Calculated properties

According to DFT-r2SCAN, CdMg3Se4 [Pmn21] has a shear modulus of 17 GPa and a Young's modulus of 45 GPa.

At the r2SCAN+D4 level, Sb2AsTe2 [C2/m] shows a shear modulus of 12 GPa and a Young's modulus of 32 GPa.

At the DFT-r2SCAN level, rutile-type OsO2 shows a shear modulus of 109 GPa and a Young's modulus of 293 GPa.

At the DFT-r2SCAN level, IrZrSi [Pnma] shows a shear modulus of 120 GPa and a Young's modulus of 304 GPa.